Calculated properties

Q: What does DFT-PBEsol give for tetragonal Ge3PdSr (I4mm)?
A: The density of states N(E) averaged over approximately EF ± 0.4 eV is 0.327 states/eV per atom.

Q: What does HSE03 give for the (001) face of monoclinic Cu2Y3Zn4 (C2/m) (7.6 Å thick film) (remark: doubtful: it includes the strain energy of another functional's geometry)?
A: The surface energy σ is 1.1 J/m^2.